Computed values

vdW-DF-cx gives HfZrN2 (hafnium zirconium nitride) (space group P-6m2) (remark: doubtful: it includes the strain energy of another functional's geometry) an E_form of -2.15 eV per atom.

BLYP predicts that Mn substituting for Zn (site 1 of 4) in MgZn2O3 (space group P3m1) (1 in 12) has a M_tot per cell of 4.999 Bohr magnetons and a largest local magnetic moment (spin contribution) of 4.380 Bohr magnetons.

rev-vdW-DF2 gives a two-dimensional structure of SnBiInTe4 (tin bismuth indium telluride) (space group R3m) (number of layers: 1) an E_form of -0.21 eV per atom.

PBE+D3(BJ) gives the (001) face of MgSn2O5 (magnesium tin oxide) (space group Cmcm) (t_film = 15.3 Å) (remark: doubtful: it includes the strain energy of another functional's geometry) a surface energy γ of 1.85 J m⁻².

DFT-PBEsol predicts that a B1 niobium carbide(001) slab (t_film = 4.4 Å) has a mean nearest-neighbour (NN) spacing of 2.127 angstrom, a height difference between the highest and lowest nuclei in the film of 2.236 angstrom and a closest atom–atom distance of 2.127 angstrom.

DFT-PBE gives the (11-20) face of WMo2C3 (tungsten molybdenum carbide) (space group P-6m2) (t_film = 7.2 Å) (remark: doubtful: it includes the strain energy of another functional's geometry) a surface energy γ of 3.58 J m⁻².

DFT-PBEsol gives a neutral Sc vacancy (site 2 of 2) in Sc4InN5 (space group R-3m) (30-atom cell) a largest local magnetic moment (spin contribution) of 0.083 Bohr magnetons.

PET-OMat-S (machine-learned potential) predicts that the (100) face of SnPb2Ge3 (tin lead germanide) (space group I-4m2) (t_film = 6.7 Å) has a surface energy γ of 0.48 J m⁻².